Calculated properties

Formula & System & Functional & Remark & E_form(q = 0) [eV] \\
\hline
an O vacancy near the interface of SiO2 on 4H-SiC(1-100) & 1.3 Å into the amorphous SiO2 from interface 1, at a site bonded to 2 Si, Fermi level at the VBM of 4H-SiC, against O2 molecules & HISS & one site in one model; not checked against measurements & 5.22 \\